Crystal & Symmetry & Functional & Electron effective mass [m0] \\
\hline
cubic potassium metaniobate & #221 & DFT-PBEsol & 0.38 \\